Computed values

Sn<sub>4</sub>Ge<sub>6</sub>S<sub>2</sub>TeSe<sub>7</sub> [Pm, #6]; PBEsol; E<sub>mix</sub> (ref. Sn<sub>2</sub>Ge<sub>3</sub>SSe<sub>4</sub> and Sn<sub>2</sub>Ge<sub>3</sub>STe<sub>4</sub>, both R3m) 3.884 meV/atom